LuZrPt2Pb (space group P42/mnm), no spin
functional: DFT (r2SCAN)
volume: 20.5 Å³/atom

potassium selenide (K$_{2}$Se$_{3}$) (space group P2$_{1}$2$_{1}$2)
functional: DFT (r2SCAN)
formation energy: -0.91 eV/atom